Calculated properties

We ran r²SCAN on an a-SiO2/largely crystalline HfO2 stack with a dipole layer of 75% Pm/25% Mg oxide (remark: a learned potential made the glass) and found that its threshold voltage shift is -0.619 V, its added stack thickness Δt is 2.385 Å and its relative energy per cation (crystalline oxide = 0) is -0.211 eV.
We ran r²SCAN on an a-SiO2/largely crystalline HfO2 stack with a dipole layer of 75% Mg/25% La oxide (remark: a learned potential made the glass) and found that its threshold voltage shift is -0.414 V, its added stack thickness Δt is 1.834 Å and its relative energy per cation (crystalline oxide = 0) is -0.135 eV.
We ran r²SCAN on an a-SiO2/largely crystalline HfO2 stack with a dipole layer of 50% Ba/50% La oxide (remark: a learned potential made the glass) and found that its threshold voltage shift is -1.017 V, its added stack thickness Δt is 3.024 Å and its relative energy per cation (crystalline oxide = 0) is -1.061 eV.
When an a-SiO2/largely crystalline HfO2 stack with a dipole layer of 50% B/50% Sr oxide is calculated with r²SCAN (remark: a learned potential made the glass), the threshold voltage shift is -0.779 V, the added stack thickness Δt is 2.302 Å and the relative energy per cation (crystalline oxide = 0) is -0.693 eV.
We ran r²SCAN on an a-SiO2/mostly crystalline HfO2 interface with a 50/50 Mg/Tm mixed-oxide layer at 3.6×10¹⁴ cations per cm² (remark: a learned potential made the glass; this method failed its lab check) and found that its threshold voltage shift is -0.260 V, its added stack thickness Δt is 1.033 Å and its relative energy per cation (crystalline oxide = 0) is 0.221 eV.
We ran r²SCAN on an a-SiO2/largely crystalline HfO2 stack with a dipole layer of 75% Ti/25% Te oxide (remark: a learned potential made the glass) and found that its threshold voltage shift is -0.373 V, its added stack thickness Δt is 2.773 Å and its relative energy per cation (crystalline oxide = 0) is 0.035 eV.
We ran r²SCAN on an a-SiO2/mostly crystalline HfO2 interface with a 50/50 Ta/Y mixed-oxide layer at 3.6×10¹⁴ cations per cm² (remark: a learned potential made the glass; this method failed its lab check) and found that its threshold voltage shift is -0.130 V, its added stack thickness Δt is 1.504 Å and its relative energy per cation (crystalline oxide = 0) is 0.064 eV.
When amorphous SiO2/largely crystalline HfO2 with an oxide layer of 75% Sr and 25% Tc is calculated with r²SCAN (remark: a learned potential made the glass), the threshold voltage shift is -0.883 V, the added stack thickness Δt is 3.328 Å and the relative energy per cation (crystalline oxide = 0) is -0.863 eV.
When amorphous SiO2/largely crystalline HfO2 with an oxide layer of 75% Nb and 25% La is calculated with r²SCAN (remark: a learned potential made the glass), the threshold voltage shift is -0.256 V, the added stack thickness Δt is 3.275 Å and the relative energy per cation (crystalline oxide = 0) is -0.242 eV.
When an a-SiO2/largely crystalline HfO2 stack with a dipole layer of 50% Ge/50% Ho oxide is calculated with r²SCAN (remark: a learned potential made the glass), the threshold voltage shift is -0.225 V, the added stack thickness Δt is 2.601 Å and the relative energy per cation (crystalline oxide = 0) is 0.129 eV.
When an a-SiO2/largely crystalline HfO2 stack with a dipole layer of 50% Ra/50% Zr oxide is calculated with r²SCAN (remark: a learned potential made the glass), the threshold voltage shift is -0.737 V, the added stack thickness Δt is 3.218 Å and the relative energy per cation (crystalline oxide = 0) is -0.601 eV.
When amorphous SiO2/largely crystalline HfO2 with an oxide layer of 50% La and 50% U is calculated with r²SCAN (remark: a learned potential made the glass), the threshold voltage shift is -0.339 V, the added stack thickness Δt is 3.497 Å and the relative energy per cation (crystalline oxide = 0) is -0.248 eV.